Computed values

compound, method, remark, Bader electrons gained by the electrode per unit interface area [per nm²]
a stack of amorphous Ta2O5 between TiN(001) electrodes with 5.2 more O per nm², DFT-HSE06, one small model of the interface, -5.61